Task: estimate the r²SCAN result for Cs3LiF4 (cesium lithium fluoride) in I-43m, cubic.
Answer: formation energy from the elements -2.80 eV per atom

Task: estimate the r2SCAN+rVV10 result for BiPtBr in F-43m.
Answer: formation energy from the elements -0.35 eV per atom

Task: estimate the r²SCAN result for Na4CuO4 in C2/m.
Answer: formation energy from the elements -1.20 eV per atom

As measured, AgI (phase not stated) has a formation enthalpy of -62.3 kJ/mol (298 K).
Q: What does r2SCAN+D4 give for silver monoiodide in P3m1, trigonal?
A: The formation energy from the elements is -0.25 eV per atom.